Computed values

CoCu5Sn6 (P-3m1) | PBE | computed band gap 0.00 eV
monoclinic AgGaSeTe (Cm) | PET-MAD-S 1.6 (machine-learned potential) (remark: doubtful: it includes the strain energy of another functional's geometry) | formation energy -0.11 eV/atom
monteponite (cadmium oxide) | PBE+D4 (remark: doubtful) | density of states within about 0.4 eV of the Fermi level 0.046 states/eV per atom
trigonal Ge₅Si₇ (P3m1), (10-10) plane strained biaxially by -1.5%, remaining dimensions unchanged | HSE06 | computed smallest direct gap 0.913 eV
rhombohedral Ti₃Ta₂Nb₂N₇ (R3m), under an applied pressure of 3 GPa | PBE | change in volume -0.986 %
Zr2Ti2NbN5 (Immm), +3% biaxial strain in the (100) plane, other dimensions held | vdW-DF-cx | computed band gap 0.00 eV
monoclinic AuAg (Pm) | LDA (VWN) | density of states within about 0.2 eV of the Fermi level 0.259 states/eV per atom
BaReO3 (Pm-3m), +1.5% biaxial strain in the (111) plane | PBE | volume 13.5 Å³/atom
monoclinic CdCoSe₂ (Cm) | HSE06 | net magnetic moment 0.00 μB/atom
Tl5Cl4I (P4/mmm) | WC | computed smallest direct gap 2.369 eV
rhombohedral GaAl₆As₆Sb (R3m) | PBE | volume 24.5 Å³/atom
Hf4ZrS2Se8 (P3m1) | vdW-DF2 | computed smallest direct gap 1.040 eV